First-principles data

compound & symmetry & case & theory & remark & result \\
\hline
Ca3NSb & P63/mmc & - & WC & - & hole conductivity effective mass (directional harmonic mean) 0.160 m0 \\
ordered Sn$_{0.2}$Si$_{0.8}$C & Imm2 & - & HSE & - & hole conductivity effective mass (directional harmonic mean) 0.550 m0 \\
CHf$_{2}$N$_{3}$Nb$_{2}$ & Pmm2 & - & GGA-PBEsol & - & E$_{f}$ -1.36 eV/atom \\
LiNa$_{2}$S$_{4}$Ta & P-42m & +2% uniaxial strain along [100] & PET-OMat-S+D3(BJ) (machine-learned potential) & - & strain energy per atom 1.158 meV atom⁻¹; uniaxial stress (tension positive) 0.528 GPa \\
N$_{2}$SeTh$_{2}$ & P-3m1 & +2% uniaxial strain along [1-100] & LAK & - & strain energy per atom 3.460 meV atom⁻¹; uniaxial stress (tension positive) 2.754 GPa \\
ordered LuTe$_{0.5}$S$_{0.5}$ & R3m & - & r²SCAN & doubtful: the average over energy may be far from the value at the Fermi level itself, and can even change the other way & density of states within about 0.2 eV of the Fermi energy 0.148 states/eV per atom \\
barium aluminum niobate (Ba$_{2}$AlNbO$_{6}$) & Fm-3m & +2.4% uniaxial strain along [111] & r²SCAN & - & ε$_{s}$ 32.6 \\
LaAuCo2 & R3m & - & SevenNet-0 (machine-learned potential) & - & shear modulus (VRH average) 17.12 GPa; E$_{Hill}$ 48.32 GPa; elastic constant C$_{11}$ 123.8 GPa; elastic constant C$_{12}$ 85.96 GPa; elastic constant C$_{13}$ 74.99 GPa; elastic constant C$_{33}$ 106.1 GPa \\